Computed values

When the recoil ejection of Si(OH) from the surface of Si0.5Ge0.5(100) terminated with OH on the Si and H on the Ge of every mixed Si–Ge dimer, in an alternating arrangement along the row (outward normal kick, whole Si(OH) moiety, anchored by 2 Si-Si and 1 Si-Ge back-bonds, Si 2.18 Å below the highest atom, 1.22 nm² cell, 0 K) is calculated with r²SCAN molecular dynamics (remark: not checked against measurements), the outward translational energy of desorbed Si(OH) (estimated, 8.413 eV recoil) is 0.27 eV and the outward translational energy of desorbed Si(OH) (estimated, 8.876 eV recoil) is 0.81 eV.